Computed values

Crystal  Symmetry  System  Theory  V/N [A^3/atom]
Nb4CuIn  I422, tetragonal  -  hybrid DFT (HSE06)  17.7
MgMn3SeTe3  C2, monoclinic  -  HISS  31.1
ordered Hf0.75Ti0.25Se1.25Te0.75  P3m1, trigonal  at 4 GPa  DFT (LDA)  22.0
Ba3SrAg4Se6  Cm  -1.5% biaxial strain in the (100) plane  DFT (r2SCAN)  27.5